First-principles data

* a-MoO3 with 4.1 OH/nm² (Mo native oxide model), reaction O-H* + Mo(PhEt)2 → O-Mo(PhEt)(PhEt·H)* (Mo(PhEt)2 = bis(ethylbenzene)molybdenum), slab cell with a surface area of 1.46 nm²: rev-vdW-DF2//r2SCAN+rVV10 (remark: r2SCAN+rVV10 missed its lab check on barriers; a higher saddle may lie on the way; a lower path may exist; one patch of a glass that a learned potential made; other bonds change too) activation barrier (from the adsorbed state) 1.64 eV, transition-state energy (relative to the separated reactants) -0.64 eV
* Al2O3 (amorphous, bare surface), reaction Ru(PhEt)(Et-chd) → Ru(PhEt)* + Et-chd (Ru(PhEt)(Et-chd) = (1-ethyl-1,4-cyclohexadiene)(ethylbenzene)ruthenium), slab cell with a surface area of 1.11 nm²: r2SCAN+rVV10 (remark: this method missed its lab check on barriers; a higher saddle may lie on the way; a lower path may exist; crowded by its periodic images; includes a rearrangement of the surface; one patch of a glass that a learned potential made; the saddle may be that of another motion) activation barrier (from the adsorbed state) 1.91 eV
* bare Mo(110) surface, reaction [C5H7O2]* + MoF6 → F* + [C5H7O2]MoF5* at a full inhibitor layer of acetylacetone (enol) (bound by Hacac → C5H7O2* + ½ H2; 3.3 per nm²), slab cell with a surface area of 1.54 nm²: r2SCAN+rVV10 (remark: not checked against measurements; the adsorbed precursor is ionized, so this holds only at about one per cell) activation barrier (from the adsorbed state) 2.70 eV
* amorphous WO3 with 4.1 OH per nm² (a model of tungsten's native oxide), carrying the product of O-H* + Mo(MeCp)(CO)2(NO) → O-Mo(CO)2(NO)* + MeCpH, reaction Mo(CO)2(NO)* + H2 → MoH(CO)2(NO)* + H* (with that H on an atom that held the fragment), slab cell with a surface area of 1.46 nm²: rev-vdW-DF2//r2SCAN+rVV10 (remark: not checked against measurements; a lower path may exist; includes a rearrangement of the surface; one patch of a glass that a learned potential made; the path was followed in a higher electronic state; the precursor's own reaction is doubtful) activation barrier (from the adsorbed state) 1.54 eV
* bare TiN(100), reaction CHO2* + H2 → HCOOH + H* at a full inhibitor layer of HCOOH (bound by HCOOH → CHO2* + ½ H2; 5.6 per nm²), 1.78 nm² cell: r2SCAN+rVV10 (remark: this method missed its lab check on layers' densities and losses; a higher saddle may lie on the way) activation barrier (from the adsorbed state) 1.96 eV, transition-state energy (relative to the separated reactants) 1.88 eV
* α-cristobalite SiO2(101) with 4.9 Si-H per nm², reaction Si-H* + RuCp2 → Si-Ru(C5H5)* + CpH (RuCp2 = bis(cyclopentadienyl)ruthenium), 1.63 nm² cell: optB88-vdW//r2SCAN+rVV10 (remark: r2SCAN+rVV10 missed its lab check on barriers) activation barrier (from the adsorbed state) 2.25 eV, transition-state energy (relative to the separated reactants) 1.65 eV
* bare Ru(10-10), reaction Hf(NMe2)4 → Hf(NMe2)3* + NMe2* (Hf(NMe2)4 = tetrakis(dimethylamido)hafnium) at a full inhibitor layer of (dimethylamino)trimethylsilane (bound by SiMe3(NMe2) → SiC5H14N* + ½ H2; 2.2 per nm²), 0.92 nm² cell: optB88-vdW//r2SCAN+rVV10 (remark: not checked against measurements; an unconfirmed saddle; crowded by its periodic images; its electronic state is in doubt; r2SCAN+rVV10's magnetism here may be an artefact; the inhibitors move aside, over an unknown barrier) activation barrier (from the adsorbed state) 2.43 eV
* amorphous Ta2O5 with 4.7 OH per nm², carrying the product of O-H* + MoOF4 → O-MoOF3* + HF, reaction MoOF3* + H2 → MoHOF2* + HF, 1.27 nm² cell: HSE06-D3(BJ)//r2SCAN+rVV10 (remark: not checked against measurements; an unconfirmed saddle; one patch of a glass that a learned potential made; the precursor's own reaction is doubtful; the slab has a lower form) activation barrier (from the adsorbed state) 1.30 eV, transition-state energy (relative to the separated reactants) 1.22 eV
* H–Si(110) (every top-layer Si singly H-terminated), reaction Si-H* + MoO2Cl2 → Si-MoO2Cl* + HCl, slab cell with a surface area of 1.25 nm²: HSE06-D3(BJ)//r2SCAN+rVV10 (remark: r2SCAN+rVV10 missed its lab check on barriers; a higher saddle may lie on the way; a spin crossing wasn't calculated; an unconfirmed saddle) activation barrier (from the adsorbed state) 1.62 eV, transition-state energy (relative to the separated reactants) 1.12 eV
* HfO2(-111) (monoclinic, chlorinated, terminal Cl 2.3/nm², bridging Cl 6.9/nm²), reaction Cl* + Hf(MeCp)2Me(OMe) → Me* + Hf(MeCp)2Cl(OMe) (Hf(MeCp)2Me(OMe) = methoxo(methyl)bis(methylcyclopentadienyl)hafnium), slab cell with a surface area of 1.31 nm²: rev-vdW-DF2//r2SCAN+rVV10 (remark: r2SCAN+rVV10 missed its lab check on barriers; includes the strain of a crowded layer) activation barrier (from the adsorbed state) 1.72 eV, transition-state energy (relative to the separated reactants) 1.05 eV
* disordered RuO2 layer on Ru(0001), with 3.8 OH per nm² (a model of ruthenium's native oxide), reaction C4H9S* + H2 → BuSH + H* at a full inhibitor layer of butanethiol (bound by BuSH + OH* → C4H9S* + H2O; 3.8 per nm²), 1.57 nm² cell: optB88-vdW//r2SCAN+rVV10 (remark: r2SCAN+rVV10 missed its lab check on layers' densities and losses; a structure isn't fully relaxed; its electronic state is in doubt; one patch of a glass that a learned potential made) activation barrier (from the adsorbed state) 1.15 eV, transition-state energy (relative to the separated reactants) 0.92 eV
* uncovered cubic TaN(100) in a distorted form, reaction butanal → C4H7O* + H* (by C-H scission, with the H going to the surface's N), slab cell with a surface area of 1.54 nm²: optB88-vdW//r2SCAN+rVV10 (remark: r2SCAN+rVV10 missed its lab check on barriers; a bond of the adsorbed molecule is much longer than in the gas; its electronic state is in doubt; the ideal slab's distortion is peculiar to this cell) activation barrier (from the adsorbed state) 1.29 eV
* hydroxylated monoclinic ZrO2(-111) with 4.5 bridging OH nm⁻², reaction Ru(cymene)(chd) → Ru(cymene)* + chd (Ru(cymene)(chd) = (1,3-cyclohexadiene)(p-cymene)ruthenium), slab cell with a surface area of 1.33 nm²: r2SCAN+rVV10 (remark: this method missed its lab check on barriers; a higher saddle may lie on the way; a lower path may exist; an approximate top, which may be no true saddle; crowded by its periodic images; other bonds change too) activation barrier (from the adsorbed state) 2.48 eV, transition-state energy (relative to the separated reactants) 1.28 eV
* wz-CoO(0001) with 5.7 bridging OH nm⁻², as a model of the native oxide on cobalt, reaction Ru(PhEt)(Et-chd) → Ru(PhEt)* + Et-chd (Ru(PhEt)(Et-chd) = (1-ethyl-1,4-cyclohexadiene)(ethylbenzene)ruthenium), slab cell with a surface area of 1.40 nm²: HSE06-D3(BJ)//r2SCAN+rVV10 (remark: r2SCAN+rVV10 missed its lab check on barriers; a lower path may exist; crowded by its periodic images) activation barrier (from the adsorbed state) 1.44 eV
* bare Pt(111) surface, reaction C6H9* + H2O → hexyne + OH* at a full inhibitor layer of 3-hexyne (bound by hexyne → C6H9* + ½ H2; 3.0 per nm²), slab cell with a surface area of 1.67 nm²: RPBE//r2SCAN+rVV10 (remark: r2SCAN+rVV10 missed its lab check on layers' densities and losses) activation barrier (from the adsorbed state) 2.18 eV, transition-state energy (relative to the separated reactants) 2.29 eV, reaction energy (from the separated reactants to the adsorbed products) 1.10 eV, reaction energy (from the separated reactants to the separated products) 0.42 eV, desorption energy of the gaseous product -0.68 eV
* Si-H/NH-terminated β-Si3N4(0001) (6.0 and 6.0 nm⁻², respectively), reaction N-H* + RuCp2 → N-Ru(C5H5)* + CpH (RuCp2 = bis(cyclopentadienyl)ruthenium), slab cell with a surface area of 1.50 nm²: HSE06-D3(BJ)//r2SCAN+rVV10 (remark: r2SCAN+rVV10 missed its lab check on barriers) activation barrier (from the adsorbed state) 3.23 eV, transition-state energy (relative to the separated reactants) 2.46 eV